Computed values

LDA predicts that tetragonal MnGe$_{2}$ [I4/mcm] has a density of electronic states g(E) within roughly 0.2 eV on either side of the Fermi level of 0.652 states/eV per atom, a spin polarization around the Fermi energy of 0.28 % and a largest atomic spin magnetic moment of 1.587 μ_B.

LDA gives the (101) surface of Ti2Co [I4/mmm] (11.3 Å film) a density of electronic states g(E) within roughly 0.2 eV on either side of the Fermi level of 1.063 states/eV per atom and a largest atomic spin magnetic moment of 0.000 μ_B.

HISS+SOC predicts that tetragonal Ta$_{4}$NbW (110) [P4/mmm] (4.6-Å-thick slab) (remark: doubtful) has a density of electronic states g(E) within roughly 0.2 eV on either side of the Fermi level of 0.970 states/eV per atom.

LDA predicts that the (10-10) surface of YZrN2 [R-3m] (9.5 Å film) has a density of electronic states g(E) within roughly 0.2 eV on either side of the Fermi level of 0.409 states/eV per atom.

HSE12s gives a thin (0001)-oriented layer of Sc$_{3}$Zr (thickness t ≈ 8 Å) a density of electronic states g(E) within roughly 0.2 eV on either side of the Fermi level of 1.404 states/eV per atom.

HSE06 predicts that tetragonal TiTa$_{2}$Ge$_{2}$ (100) [P4/mbm] (10.1-Å-thick slab) has a density of electronic states g(E) within roughly 0.2 eV on either side of the Fermi level of 0.510 states/eV per atom.

MS-B86bl gives hexagonal NbAuAl [P$\bar{6}$m2] a density of electronic states g(E) within roughly 0.2 eV on either side of the Fermi level of 0.612 states/eV per atom and a mean Fermi velocity ⟨v$_{F}$⟩ of 2.825 10⁵ m/s.

r²SCAN gives a thin (101)-oriented layer of NiCuIn$_{4}$ (roughly 7 Å in thickness, a {111} face of the cubic parent, outermost indium substituted with tin) a density of electronic states g(E) within roughly 0.2 eV on either side of the Fermi level of 0.434 states/eV per atom.

HSE06 predicts that a thin (010)-oriented layer of Co$_{5}$NiGa$_{6}$ (parent-cubic {110} orientation, with a thickness of about 12 Å) has a density of electronic states g(E) within roughly 0.2 eV on either side of the Fermi level of 0.166 states/eV per atom, a spin polarization around the Fermi energy of 47.71 % and a largest atomic spin magnetic moment of 1.762 μ_B.

r²SCAN predicts that monoclinic Ca$_{3}$Zn$_{2}$Si$_{4}$ (110) [C2/m] (7.7-Å-thick slab) has a density of electronic states g(E) within roughly 0.2 eV on either side of the Fermi level of 0.275 states/eV per atom.

r²SCAN predicts that tetragonal LaIrSbO (100) [P4/nmm] (6.3-Å-thick slab) has a density of electronic states g(E) within roughly 0.2 eV on either side of the Fermi level of 0.512 states/eV per atom.

rev-vdW-DF2 gives a thin (001)-oriented layer of Cr$_{2}$Rh$_{5}$ (~10 Å thick ({11-23} of the parent hexagonal lattice)) a density of electronic states g(E) within roughly 0.2 eV on either side of the Fermi level of 1.275 states/eV per atom, a spin polarization around the Fermi energy of 10.15 % and a largest atomic spin magnetic moment of 2.347 μ_B.

r2SCAN+rVV10 predicts that monoclinic Y$_{8}$FeGa$_{2}$ (110) [C2/m] (9.5-Å-thick slab) has a density of electronic states g(E) within roughly 0.2 eV on either side of the Fermi level of 1.101 states/eV per atom.

PBEsol predicts that Zr5Zn4Ga [P4/mmm] has a density of electronic states g(E) within roughly 0.2 eV on either side of the Fermi level of 0.654 states/eV per atom.

PBEsol+SOC gives cubic TaMnRuGa [F$\bar{4}$3m] a density of electronic states g(E) within roughly 0.2 eV on either side of the Fermi level of 0.852 states/eV per atom, a largest atomic spin magnetic moment of 0.895 μ_B and a largest orbital moment magnitude on any atom of 0.041 μ_B.

BLYP gives a thin (110)-oriented layer of Zr$_{3}$Se (thickness t ≈ 8 Å) a density of electronic states g(E) within roughly 0.2 eV on either side of the Fermi level of 1.051 states/eV per atom.

PBEsol gives tetragonal WFeIr$_{2}$ [I4/mmm] a density of electronic states g(E) within roughly 0.2 eV on either side of the Fermi level of 0.734 states/eV per atom, a mean Fermi velocity ⟨v$_{F}$⟩ of 4.270 10⁵ m/s, a spin polarization around the Fermi energy of 3.46 % and a largest atomic spin magnetic moment of 2.169 μ_B.

MS0 gives tetragonal LuPb$_{2}$ (100) [I4/mmm] (5.8-Å-thick slab) a density of electronic states g(E) within roughly 0.2 eV on either side of the Fermi level of 0.950 states/eV per atom.

HSE06 gives a (110) film of Co5Pt4 (about 11 Å thick ({100} on the underlying cubic axes), with Ni for the outermost Co) a density of electronic states g(E) within roughly 0.2 eV on either side of the Fermi level of 0.335 states/eV per atom, a spin polarization around the Fermi energy of -31.05 % and a largest atomic spin magnetic moment of 2.315 μ_B.

HSEsol gives tetragonal Ru$_{2}$CoNi$_{2}$Al$_{5}$ (110) [P4mm] (4.2-Å-thick slab) a density of electronic states g(E) within roughly 0.2 eV on either side of the Fermi level of 0.417 states/eV per atom.

HSE06 predicts that tetragonal Rh$_{4}$Pt$_{5}$Zn (101) [P4/mmm] (8.1-Å-thick slab) has a density of electronic states g(E) within roughly 0.2 eV on either side of the Fermi level of 0.826 states/eV per atom.

LDA gives a thin (100)-oriented layer of YZrGe (around 8 Å in thickness, indices relative to the ordered structure's axes) a density of electronic states g(E) within roughly 0.2 eV on either side of the Fermi level of 1.043 states/eV per atom.

r²SCAN gives monoclinic Nb$_{2}$V$_{2}$C$_{3}$ (001) [C2/m] (10.0-Å-thick slab) a density of electronic states g(E) within roughly 0.2 eV on either side of the Fermi level of 0.491 states/eV per atom.

PBEsol gives monoclinic Ir$_{3}$Zn$_{7}$ [C2/m] a density of electronic states g(E) within roughly 0.2 eV on either side of the Fermi level of 0.284 states/eV per atom, a G$_{VRH}$ of 68.26 GPa, a Young's modulus E in the Hill approximation of 181.7 GPa, a ν$_{VRH}$ of 0.331, a polycrystalline longitudinal elastic wave velocity v$_{l}$ of 4.604 km/s and an isotropic aggregate V$_{S}$ of 2.314 km/s.

PBEsol predicts that a thin (110)-oriented layer of BaZn (approx. thickness 11 Å, Zr instead of the outermost Ba) has a density of electronic states g(E) within roughly 0.2 eV on either side of the Fermi level of 1.159 states/eV per atom.

BEEF-vdW gives a thin (100)-oriented layer of LaZn$_{2}$GaAl (thickness ≈ 10 Å, indexed as {100} in the underlying tetragonal cell, Pb substituted for the outermost Al) a density of electronic states g(E) within roughly 0.2 eV on either side of the Fermi level of 0.515 states/eV per atom.

PBEsol gives orthorhombic Hf$_{4}$RhPd (010) [Cmmm] (10.5-Å-thick slab) a density of electronic states g(E) within roughly 0.2 eV on either side of the Fermi level of 1.310 states/eV per atom.

HSE06 gives tetragonal CaAu$_{2}$In$_{2}$ (100) [I4/mmm] (6.5-Å-thick slab) (remark: doubtful) a density of electronic states g(E) within roughly 0.2 eV on either side of the Fermi level of 0.551 states/eV per atom.

N12 predicts that a thin (100)-oriented layer of LaPtRhGe$_{2}$ (about 8 Å thick, orientation given in the ordered crystal's axes, with iridium in place of the outermost platinum) has a density of electronic states g(E) within roughly 0.2 eV on either side of the Fermi level of 0.610 states/eV per atom.

r²SCAN gives the (11-20) surface of LaPdAuIn [R3m] (4.7 Å film) a density of electronic states g(E) within roughly 0.2 eV on either side of the Fermi level of 0.377 states/eV per atom.

r²SCAN predicts that tetragonal Pd$_{5}$Au$_{4}$Bi [P4/mmm] has a density of electronic states g(E) within roughly 0.2 eV on either side of the Fermi level of 0.391 states/eV per atom.

r²SCAN predicts that cubic CoPtZn$_{2}$ (110) [Fm$\bar{3}$m] (6.2-Å-thick slab) has a density of electronic states g(E) within roughly 0.2 eV on either side of the Fermi level of 0.469 states/eV per atom and a largest atomic spin magnetic moment of 1.867 μ_B.